Relaxed structures from a DFT study of interstitial C at the threading mixed (a+c) dislocation in AlN (P63mc)

They can include metastable forms and reference structures, such as a clean host or a free molecule. Learned potentials proposed many of the starting structures, and made any amorphous part.

The defect in the dipole's cell (Al336CN336, charge -1, net moment 1 μB), relaxed in r2SCAN:
673
Lattice="18.421 -18.8895 1.8583 18.7425 18.8895 -2.6399 0 0 9.9566" pbc="T T T"
N 16.714 11.74 -1.483
N 22.895 11.657 -1.541
Al 27.487 7.243 -1.385
N 19.834 11.701 -1.425
Al 25.937 9.855 -1.258
N 21.575 14.379 -1.274
N 15.455 14.495 -1.274
Al 13.49 9.954 -1.187
N 18.518 14.43 -1.239
Al 24.44 7.205 -1.071
Al 26.077 4.573 -1.032
Al 15.11 7.21 -1.014
Al 16.655 9.923 -0.954
Al 22.877 9.872 -0.995
Al 24.461 12.521 -1.012
N 20.414 17.107 -0.964
Al 18.262 7.218 -0.891
Al 21.372 7.203 -0.91
Al 19.787 9.899 -0.893
Al 15.149 12.658 -0.934
N 17.348 17.188 -0.946
Al 27.894 2.019 -0.802
Al 16.837 4.521 -0.805
Al 19.963 4.522 -0.773
Al 23.045 4.518 -0.841
Al 18.303 12.612 -0.797
Al 21.408 12.573 -0.819
Al 34.506 1.068 -0.652
Al 31.356 1.305 -0.711
Al 24.848 1.845 -0.679
Al 18.682 1.825 -0.583
Al 21.77 1.822 -0.607
Al 20.096 15.293 -0.564
Al 17.038 15.365 -0.564
Al 29.586 -0.522 -0.528
Al 26.661 -0.816 -0.412
Al 18.937 18.032 -0.26
N 31.924 4.739 -0.236
Al 9.441 0.454 -0.07
Al 33.428 3.737 -0.074
N 7.096 4.41 -0.018
Al 28.566 -3.498 0.052
Al 6.554 0.778 0.058
Al 3.498 0.872 0.067
Al 13.176 -3.677 0.241
N 8.832 7.087 0.288
Al 5.431 3.537 0.388
N 28.995 4.651 0.375
N 10.396 9.895 0.425
Al 30.296 -6.153 0.454
N 10.375 4.264 0.471
N 27.447 7.25 0.497
N 8.718 -4.667 0.641
Al 8.621 3.43 0.598
N 11.965 7.108 0.634
N 25.899 9.881 0.628
Al 11.764 -6.369 0.72
Al 30.587 3.884 0.745
Al 7.192 6.202 0.693
N 13.516 9.94 0.733
N 7.171 -7.276 0.801
N 26.065 4.555 0.85
N 24.42 7.209 0.816
Al 29.03 6.401 0.93
N 15.127 7.194 0.899
N 22.853 9.889 0.897
N 24.412 12.561 0.876
Al 10.253 -9.017 0.993
Al 10.271 -3.878 1.008
N 13.68 4.41 0.955
Al 10.363 6.12 1.028
N 18.272 7.21 1.013
N 21.37 7.203 0.986
N 16.666 9.924 0.954
N 19.78 9.91 1.007
N 15.154 12.653 0.963
Al 32.459 -3.266 1.052
N 32.76 -1.416 1.07
N 27.929 1.954 1.088
N 16.857 4.498 1.103
N 19.979 4.508 1.128
N 23.052 4.507 1.053
Al 27.474 9.005 1.06
N 18.283 12.631 1.108
N 21.373 12.601 1.078
Al 8.742 -6.416 1.213
N 5.827 -4.577 1.173
N 31.394 1.449 1.195
N 24.869 1.821 1.219
Al 11.935 8.968 1.166
N 29.584 -0.555 1.334
N 34.526 1.116 1.258
N 12.502 1.612 1.327
N 15.607 1.766 1.31
N 18.702 1.805 1.319
N 21.791 1.804 1.293
Al 25.992 6.341 1.325
Al 13.507 11.781 1.314
N 20.026 15.329 1.337
N 16.932 15.389 1.331
Al 27.649 3.746 1.41
Al 13.557 6.259 1.404
Al 15.072 9.027 1.442
Al 24.411 8.982 1.381
N 7.799 -1.97 1.504
N 20.522 -0.902 1.526
N 23.605 -0.9 1.505
N 26.678 -0.846 1.485
Al 12.162 3.441 1.534
Al 22.935 6.305 1.549
Al 22.908 11.653 1.548
N 4.738 -1.835 1.611
N 11.32 -1.329 1.636
N 14.351 -0.99 1.636
N 17.438 -0.912 1.567
Al 24.629 3.631 1.644
Al 16.716 6.32 1.589
Al 19.843 6.314 1.632
Al 18.222 9.016 1.577
Al 21.333 8.992 1.557
Al 16.69 11.726 1.591
Al 15.276 14.455 1.647
N 18.881 18.07 1.638
N 22.328 -14.385 1.712
N 19.221 -14.321 1.732
Al 7.385 -3.75 1.736
N 22.329 -3.614 1.721
Al 34.369 -0.692 1.67
Al 15.324 3.587 1.711
Al 19.823 11.695 1.652
N 19.237 -3.605 1.751
N 25.453 -3.594 1.772
Al 31.34 -0.434 1.771
N 9.415 0.486 1.792
Al 18.455 3.619 1.771
Al 21.557 3.613 1.751
N 33.407 3.815 1.796
Al 18.447 14.405 1.844
Al 21.544 14.359 1.811
N 16.17 -14.244 1.899
N 20.936 -11.679 1.873
N 24.078 -11.74 1.923
N 22.545 -9.018 1.926
N 20.933 -6.31 1.869
N 24.052 -6.323 1.894
N 16.17 -3.625 1.867
N 6.563 0.819 1.948
Al 23.376 0.919 1.93
Al 26.478 0.992 1.862
Al 29.541 1.362 1.884
Al 18.842 -17.957 1.951
N 17.843 -11.628 1.983
N 19.431 -8.981 1.961
N 25.686 -9.038 2.034
N 17.841 -6.296 1.964
N 27.198 -6.277 2.042
Al 4.402 -3.643 1.988
N 28.648 -3.487 1.962
Al 14.128 0.839 2.009
N 3.518 0.902 1.967
Al 17.198 0.904 1.988
Al 20.284 0.912 1.969
Al 33.036 2.044 2.029
N 16.349 -8.96 2.142
N 13.151 -3.753 2.108
Al 20.374 17.083 2.114
Al 17.312 17.151 2.149
Al 20.735 -15.289 2.218
N 14.777 -6.331 2.194
Al 19.017 -1.794 2.205
Al 22.102 -1.796 2.173
Al 25.199 -1.763 2.174
Al 28.31 -1.638 2.172
Al 11.174 0.524 2.178
Al 17.675 -15.229 2.304
N 14.783 -11.574 2.267
Al 15.947 -1.817 2.284
Al 9.488 -1.488 2.339
Al 6.349 -1.017 2.285
Al 3.257 -0.919 2.343
N 5.455 3.572 2.296
Al 22.472 -12.616 2.423
N 30.386 -6.153 2.393
Al 20.805 -4.501 2.37
Al 23.917 -4.499 2.378
Al 12.899 -1.964 2.4
Al 19.377 -12.568 2.458
Al 20.98 -9.897 2.51
Al 24.098 -9.934 2.543
N 13.268 -8.959 2.466
Al 19.401 -7.191 2.525
Al 22.497 -7.21 2.482
Al 17.737 -4.496 2.455
Al 27.088 -4.429 2.492
N 8.638 3.437 2.491
N 30.443 3.702 2.523
Al 17.901 -9.866 2.627
Al 25.633 -7.203 2.567
N 11.713 -6.336 2.599
N 7.218 6.218 2.601
Al 16.322 -12.516 2.658
N 11.729 -11.583 2.696
Al 27.237 -9.958 2.726
Al 16.345 -7.189 2.701
Al 14.717 -4.544 2.66
Al 8.193 1.594 2.651
Al 5.113 1.744 2.66
Al 2.034 1.812 2.667
Al 28.782 -7.132 2.798
N 10.144 -3.656 2.778
N 28.972 6.344 2.812
Al 14.845 -9.834 2.898
N 10.203 -8.99 2.874
Al 30.405 -4.299 2.928
N 32.178 -3.43 2.92
Al 31.967 4.627 2.851
N 27.428 8.974 2.944
Al 13.295 -7.2 3.024
Al 7.097 4.372 3.044
N 10.417 6.119 2.95
Al 13.312 -12.446 3.079
N 8.687 -6.36 3.092
Al 11.703 -4.55 3.112
N 11.968 8.952 3.083
N 25.937 6.306 3.211
N 13.533 11.779 3.232
Al 11.788 -9.846 3.287
N 27.549 3.664 3.278
N 13.586 6.242 3.314
Al 8.801 7.077 3.347
N 24.373 8.965 3.27
N 12.143 3.45 3.426
N 22.894 6.282 3.444
N 15.092 9.021 3.354
N 22.891 11.659 3.438
Al 10.261 -7.246 3.464
N 34.301 -0.694 3.533
N 24.563 3.59 3.537
Al 29.143 4.583 3.515
N 16.713 6.304 3.495
N 19.82 6.298 3.533
N 18.222 9.014 3.48
N 21.314 8.986 3.453
Al 10.363 9.889 3.479
N 16.706 11.743 3.5
N 7.283 -3.663 3.602
N 31.335 -0.464 3.624
N 15.303 3.565 3.618
N 21.509 3.583 3.65
Al 10.415 4.292 3.555
Al 27.503 7.22 3.593
N 19.826 11.707 3.553
N 15.247 14.479 3.574
N 29.472 1.254 3.748
N 18.421 3.593 3.675
Al 11.946 7.123 3.695
Al 25.942 9.848 3.721
N 18.447 14.436 3.744
N 21.552 14.383 3.705
Al 8.835 -4.626 3.759
N 23.32 0.879 3.831
N 26.411 0.939 3.765
Al 13.49 9.944 3.802
N 18.863 -17.925 3.857
Al 7.219 -7.261 3.899
N 4.329 -3.597 3.881
N 14.101 0.804 3.904
N 17.162 0.871 3.887
N 20.238 0.878 3.87
N 33.028 2.078 3.897
Al 26.091 4.568 3.948
Al 24.445 7.203 3.908
Al 32.699 -1.549 3.969
Al 13.656 4.455 4.016
Al 15.111 7.209 3.965
Al 16.653 9.923 4.025
Al 22.877 9.872 3.983
Al 24.46 12.519 3.966
Al 15.128 12.656 4.025
N 20.387 17.111 4.014
N 17.294 17.183 4.044
N 20.754 -15.26 4.121
N 18.974 -1.828 4.103
N 22.059 -1.83 4.073
N 25.159 -1.805 4.076
N 28.268 -1.701 4.073
N 11.154 0.554 4.053
Al 23.048 4.519 4.138
Al 18.263 7.218 4.087
Al 21.373 7.204 4.068
Al 19.786 9.902 4.084
N 17.684 -15.192 4.199
N 15.904 -1.856 4.18
N 9.428 -1.378 4.24
N 6.29 -0.962 4.187
N 3.199 -0.873 4.243
Al 27.884 2.004 4.212
Al 16.837 4.521 4.173
Al 19.964 4.522 4.205
Al 18.292 12.614 4.187
Al 21.403 12.574 4.161
N 22.483 -12.594 4.325
Al 5.834 -4.599 4.272
N 17.691 -4.525 4.347
N 20.77 -4.525 4.268
N 23.888 -4.526 4.282
N 12.879 -2.019 4.278
Al 31.346 1.345 4.259
Al 24.845 1.845 4.299
N 19.376 -12.546 4.353
N 20.972 -9.89 4.409
N 24.103 -9.932 4.45
N 19.372 -7.2 4.42
N 22.482 -7.221 4.385
N 27.055 -4.473 4.397
Al 29.629 -0.524 4.446
Al 34.481 1.038 4.353
Al 12.502 1.68 4.397
Al 15.591 1.798 4.385
Al 18.682 1.825 4.395
Al 21.77 1.822 4.371
Al 20.06 15.296 4.409
Al 16.91 15.361 4.385
N 16.306 -12.489 4.543
N 17.878 -9.857 4.519
N 25.629 -7.224 4.48
N 14.653 -4.58 4.544
N 8.142 1.658 4.542
Al 17.384 -16.994 4.589
N 27.257 -9.973 4.641
N 16.299 -7.203 4.59
Al 7.742 -2.043 4.604
Al 17.422 -0.888 4.644
Al 20.503 -0.884 4.603
Al 23.587 -0.879 4.582
Al 26.666 -0.81 4.563
N 5.072 1.79 4.559
N 1.989 1.853 4.567
N 28.792 -7.166 4.714
Al 4.7 -1.866 4.69
Al 11.289 -1.211 4.732
Al 14.338 -0.948 4.713
N 31.861 4.694 4.71
Al 18.896 18.027 4.72
Al 19.253 -14.355 4.818
Al 22.346 -14.414 4.787
N 14.802 -9.843 4.784
N 30.322 -4.316 4.825
Al 19.223 -3.589 4.83
Al 22.308 -3.597 4.794
Al 25.422 -3.573 4.831
N 13.237 -7.228 4.908
Al 20.924 -6.299 4.947
Al 9.44 0.454 4.909
Al 33.402 3.739 4.902
Al 16.219 -14.286 4.995
N 13.258 -12.475 4.951
Al 24.07 -11.752 4.992
Al 20.947 -11.692 4.952
Al 19.439 -8.981 5.043
Al 22.537 -9.017 5
Al 17.845 -6.286 5.049
Al 24.031 -6.31 4.966
N 11.617 -4.631 4.98
Al 16.169 -3.601 4.953
Al 28.577 -3.483 4.989
Al 6.552 0.778 5.036
Al 3.494 0.872 5.047
N 7.093 4.407 4.959
Al 17.873 -11.645 5.07
Al 25.662 -9.038 5.101
Al 27.16 -6.265 5.116
N 11.74 -9.873 5.169
Al 16.37 -8.966 5.233
Al 13.175 -3.678 5.22
N 10.203 -7.279 5.343
Al 14.796 -6.314 5.289
N 8.828 7.079 5.263
Al 14.828 -11.613 5.369
Al 30.315 -6.181 5.428
Al 5.428 3.536 5.367
N 10.374 4.263 5.449
N 29.055 4.567 5.377
N 10.383 9.87 5.391
N 27.46 7.225 5.469
Al 13.309 -8.98 5.562
N 8.714 -4.67 5.62
Al 8.619 3.429 5.576
N 11.965 7.108 5.613
N 25.906 9.871 5.605
Al 11.764 -6.373 5.699
Al 32.02 -3.535 5.737
Al 7.189 6.197 5.67
N 13.514 9.95 5.719
Al 11.791 -11.625 5.804
N 7.171 -7.281 5.78
N 32.67 -1.658 5.829
N 26.085 4.536 5.83
N 24.429 7.201 5.795
Al 30.629 3.695 5.851
N 13.679 4.41 5.933
Al 29.043 6.345 5.894
N 15.126 7.196 5.878
N 16.667 9.922 5.931
N 22.858 9.884 5.875
N 24.417 12.556 5.853
N 15.166 12.679 5.941
Al 10.257 -9.024 5.974
Al 10.269 -3.882 5.987
N 31.23 1.837 6.043
N 23.057 4.504 6.031
Al 10.362 6.118 6.006
N 18.273 7.209 5.991
N 21.373 7.2 5.964
Al 27.481 8.985 6.034
N 19.783 9.906 5.984
N 27.949 1.891 6.1
N 16.857 4.499 6.081
N 19.98 4.507 6.106
Al 11.932 8.968 6.146
N 18.293 12.626 6.091
N 21.379 12.597 6.057
Al 8.742 -6.42 6.192
N 5.819 -4.577 6.153
N 34.43 1.075 6.249
N 24.869 1.815 6.199
N 29.634 -0.652 6.33
N 12.501 1.612 6.305
N 15.606 1.766 6.288
N 18.701 1.806 6.297
N 21.789 1.803 6.272
Al 26.004 6.326 6.302
Al 13.495 11.813 6.298
N 20.052 15.33 6.308
N 16.993 15.384 6.292
Al 27.671 3.7 6.388
Al 13.557 6.26 6.382
Al 15.071 9.031 6.42
Al 24.416 8.976 6.358
N 17.338 -16.965 6.487
N 7.795 -1.971 6.482
N 17.436 -0.912 6.545
N 20.518 -0.902 6.503
N 23.595 -0.901 6.482
N 26.657 -0.856 6.46
Al 12.161 3.441 6.513
Al 22.939 6.302 6.527
Al 21.336 8.989 6.534
Al 22.913 11.649 6.525
N 4.726 -1.834 6.59
N 11.319 -1.329 6.614
N 14.35 -0.991 6.614
Al 34.207 -0.78 6.591
Al 24.635 3.626 6.622
Al 16.715 6.32 6.567
Al 19.845 6.314 6.61
Al 18.223 9.015 6.555
Al 16.693 11.722 6.564
Al 19.83 11.689 6.632
N 18.895 18.073 6.615
N 22.324 -14.387 6.69
N 19.214 -14.324 6.713
Al 7.381 -3.752 6.714
N 19.231 -3.606 6.728
N 22.314 -3.615 6.697
N 25.406 -3.602 6.736
Al 15.324 3.587 6.689
Al 18.455 3.619 6.749
Al 21.559 3.613 6.729
N 20.928 -6.312 6.848
N 16.168 -3.626 6.845
N 9.413 0.484 6.771
Al 26.472 0.977 6.848
Al 29.607 1.208 6.836
N 33.388 3.835 6.78
Al 15.407 14.449 6.757
Al 18.488 14.406 6.809
Al 21.559 14.358 6.786
Al 18.836 -17.961 6.937
N 16.159 -14.246 6.878
N 20.933 -11.681 6.852
N 24.075 -11.744 6.901
N 19.428 -8.983 6.939
N 22.541 -9.022 6.904
N 17.838 -6.298 6.943
N 24.041 -6.328 6.872
N 28.486 -3.533 6.872
N 6.558 0.818 6.926
N 3.506 0.901 6.945
Al 20.283 0.912 6.948
Al 23.373 0.918 6.909
N 17.839 -11.63 6.961
N 25.678 -9.049 7.011
N 27.171 -6.297 7.027
Al 4.39 -3.643 6.966
Al 31.199 -1.329 6.996
Al 14.127 0.839 6.987
Al 17.198 0.904 6.966
Al 32.934 2.059 6.984
N 16.343 -8.965 7.121
N 13.15 -3.754 7.086
Al 25.177 -1.772 7.15
Al 28.246 -1.681 7.139
Al 20.384 17.082 7.088
Al 17.322 17.157 7.096
Al 20.73 -15.29 7.198
N 14.775 -6.333 7.173
Al 19.014 -1.795 7.183
Al 22.093 -1.797 7.151
Al 11.172 0.524 7.156
Al 17.663 -15.235 7.285
N 14.771 -11.59 7.25
N 30.325 -6.224 7.325
Al 20.796 -4.503 7.348
Al 15.945 -1.817 7.262
Al 9.487 -1.489 7.316
Al 6.344 -1.018 7.263
Al 3.241 -0.92 7.321
N 5.45 3.571 7.274
Al 19.372 -12.571 7.436
Al 22.469 -12.618 7.401
N 13.263 -8.965 7.444
Al 17.733 -4.497 7.433
Al 23.888 -4.505 7.357
N 31.331 -3.199 7.443
Al 12.899 -1.964 7.378
Al 20.976 -9.9 7.489
Al 24.092 -9.94 7.522
Al 19.397 -7.193 7.503
Al 22.49 -7.216 7.462
Al 26.988 -4.451 7.474
N 8.635 3.435 7.467
Al 16.317 -12.519 7.638
Al 17.898 -9.869 7.606
Al 25.614 -7.221 7.551
N 11.712 -6.338 7.577
Al 14.715 -4.545 7.639
Al 8.19 1.593 7.629
Al 5.106 1.743 7.637
Al 2.016 1.809 7.644
N 30.444 3.827 7.645
N 7.215 6.215 7.579
N 11.725 -11.595 7.678
Al 27.228 -9.972 7.704
Al 16.342 -7.192 7.68
Al 28.753 -7.183 7.786
Al 30.014 -4.405 7.823
N 10.145 -3.657 7.755
N 28.948 6.392 7.775
Al 14.838 -9.844 7.876
N 10.205 -8.996 7.853
Al 31.978 4.694 7.856
N 10.416 6.117 7.929
N 27.421 8.987 7.919
Al 13.292 -12.492 8.045
Al 13.293 -7.204 8.002
Al 7.095 4.37 8.023
N 8.688 -6.363 8.07
Al 11.703 -4.551 8.09
N 11.968 8.95 8.063
N 25.933 6.31 8.19
N 24.372 8.966 8.248
N 13.535 11.802 8.216
Al 11.787 -9.858 8.268
N 27.532 3.671 8.252
N 13.586 6.242 8.293
Al 8.799 7.073 8.327
N 15.093 9.023 8.331
Al 10.262 -7.252 8.442
C 32.383 -3.206 8.429
N 12.143 3.45 8.405
N 22.892 6.281 8.422
N 21.315 8.984 8.431
N 34.321 -0.654 8.499
N 24.557 3.588 8.514
Al 10.416 4.292 8.534
Al 29.081 4.656 8.476
N 16.712 6.305 8.473
N 19.819 6.297 8.511
N 18.223 9.013 8.459
Al 10.359 9.879 8.466
N 7.287 -3.665 8.579
N 31.339 -0.49 8.646
N 15.303 3.565 8.596
N 21.507 3.582 8.628
Al 8.837 -4.628 8.736
N 26.417 0.936 8.747
N 29.5 1.259 8.725
N 18.421 3.593 8.653
Al 11.947 7.122 8.673
N 18.834 -17.93 8.837
N 20.238 0.878 8.848
N 23.322 0.879 8.81
Al 7.223 -7.268 8.876
N 4.339 -3.599 8.857
N 14.102 0.804 8.882
N 17.162 0.871 8.865
N 33.007 2.083 8.881
N 28.252 -1.718 9.037
N 11.155 0.555 9.031
Al 13.656 4.455 8.994
N 20.746 -15.263 9.099
N 18.973 -1.827 9.082
N 22.057 -1.83 9.052
N 25.152 -1.807 9.054
N 17.667 -15.204 9.175
Al 5.841 -4.602 9.249
N 20.767 -4.525 9.248
N 15.905 -1.855 9.158
N 9.43 -1.379 9.217
Al 32.783 -1.403 9.18
N 6.294 -0.963 9.164
N 3.206 -0.873 9.22
N 22.481 -12.596 9.303
N 19.373 -12.55 9.331
N 17.691 -4.523 9.326
N 23.877 -4.526 9.264
N 12.88 -2.018 9.256
N 20.971 -9.891 9.388
N 24.102 -9.935 9.429
N 19.373 -7.2 9.399
N 22.48 -7.222 9.365
N 27.015 -4.47 9.391
Al 12.503 1.68 9.375
Al 15.591 1.798 9.363
N 16.309 -12.485 9.523
N 17.879 -9.856 9.497
N 25.624 -7.229 9.461
N 14.654 -4.577 9.522
N 8.143 1.658 9.52
N 5.074 1.791 9.536
N 1.994 1.854 9.543
Al 17.333 -17.014 9.553
N 27.253 -9.984 9.62
N 16.301 -7.199 9.567
Al 7.745 -2.045 9.581
Al 17.422 -0.887 9.623
Al 20.502 -0.883 9.582
Al 23.584 -0.878 9.562
N 28.779 -7.209 9.701
N 30.092 -4.463 9.685
Al 4.705 -1.867 9.666
Al 11.29 -1.21 9.709
Al 14.338 -0.947 9.691
Al 19.243 -14.362 9.793
Al 22.341 -14.416 9.765
N 14.807 -9.829 9.759
Al 19.223 -3.587 9.809
Al 22.304 -3.596 9.775
Al 25.407 -3.571 9.824
N 13.265 -12.438 9.923
Al 20.945 -11.695 9.93
N 13.238 -7.223 9.885
Al 20.924 -6.299 9.926
Al 24.031 -6.311 9.945
Al 16.169 -3.599 9.931
Al 16.212 -14.286 9.97
Al 24.069 -11.754 9.971
Al 17.875 -11.644 10.048
Al 19.44 -8.981 10.021
Al 22.537 -9.018 9.979
Al 17.846 -6.283 10.027
N 11.618 -4.628 9.958
N 11.739 -9.859 10.149
Al 25.663 -9.041 10.081
Al 27.165 -6.267 10.088
Al 16.374 -8.959 10.21
Al 14.835 -11.595 10.338
N 10.202 -7.273 10.321
Al 14.798 -6.312 10.267
Al 13.31 -8.974 10.539
Al 11.783 -11.611 10.771
N 17.351 -16.95 11.45
